Calculated properties

Compound, Case, Theory, Remark, Quadrupole coupling C_Q of ¹⁷O [MHz], Field-gradient asymmetry η
"InGaZnO₄ (amorphous, low density, 4.75 g/cm³)", "O atom (bonded to 2 Ga and 1 Zn; 2.37 Å from the defect) at interstitial H (charge +1; as a hydroxyl; nearest metals In at 2.8 Å, In at 2.8 Å, Ga at 2.8 Å, In at 2.9 Å and Ga at 2.9 Å)", DFT (r2SCAN), such values missed their lab check; a learned potential made the glass, 5.20, 0.35